Crystal  Theory  Remark  Result  observed
WSi2 on a Si(111) substrate, with Ca segregation  r²SCAN with HSE06 band edges  this method failed its lab check  Schottky barrier Φn 0.37 eV; Schottky barrier Φp 0.75 eV  -
NiAl(001)/GaAs(001) contact  hybrid DFT (HSE06)  an idealized interface; the same calculation in r2SCAN failed its lab check on Si and Ge  n-type Schottky barrier height 0.73 eV; ΦBp 0.62 eV  -
hexagonal Pd2Si(10-10)/tetragonal InGaSb2(100) [zincblende (110)] interface  r²SCAN+rVV10 with HSE06 band edges  this method failed a lab check: a barrier's change between two metals on one substrate  Schottky barrier Φn -0.11 eV; Schottky barrier Φp 0.22 eV  -
YS on a GaAs(001) substrate  r²SCAN with HSE06 band edges  this method failed its lab check  Schottky barrier Φn 1.00 eV; Schottky barrier Φp 0.23 eV  -
orthorhombic Ir3Si4(100)/cubic ZnSe(100) interface  r²SCAN+rVV10 with HSE06 band edges  this method failed a lab check: a barrier's change between two metals on one substrate  Schottky barrier Φn 0.95 eV; Schottky barrier Φp 1.39 eV  -
tetragonal WSi2(101)/tetragonal AgGaTe2(110) interface  r²SCAN+rVV10 with HSE06 band edges  this method failed a lab check: a barrier's change between two metals on one substrate  Schottky barrier Φn 0.22 eV; Schottky barrier Φp 0.84 eV  -
MoSi2 on a 6H-SiC(000-1) substrate  r²SCAN with HSE06 band edges  this method failed its lab check  Schottky barrier Φn 1.24 eV; Schottky barrier Φp 1.67 eV  MoSi2 on SiC (6H): Schottky barrier for electrons 1 eV ((000-1) face, n-type, C-face, as-deposited sputtered contact)
monolayer HfS2 on Sc(0001)  r²SCAN+rVV10 with HSE06 band edges  this method failed a lab check: a barrier's change between two contacts, against spectra  Schottky barrier Φn 0.369 eV; Schottky barrier Φp 1.685 eV  -
Pm-3m Sr3SnO(111) on P-3m1 CaMg2Sb2(0001)  r²SCAN+rVV10 with HSE06 band edges  this method failed a lab check: a barrier's change between two metals on one substrate  Schottky barrier Φn 0.24 eV; Schottky barrier Φp 0.93 eV  -
hexagonal ZrTe(11-20)/cubic CeO2(111) interface  r²SCAN+rVV10 with HSE06 band edges  this method failed a lab check: a barrier's change between two metals on one substrate  Schottky barrier Φn 0.70 eV; Schottky barrier Φp 2.77 eV  -
orthorhombic IrGe(101)/InSe(0001) (P-6m2) interface  r²SCAN+rVV10 with HSE06 band edges  this method failed a lab check: a barrier's change between two metals on one substrate  Schottky barrier Φn 0.03 eV; Schottky barrier Φp 1.07 eV  -
hexagonal Ti(0001)/cubic TiPtSn(110) interface  r²SCAN+rVV10 with HSE06 band edges  this method failed a lab check: a barrier's change between two metals on one substrate  Schottky barrier Φn 0.70 eV; Schottky barrier Φp 0.51 eV  -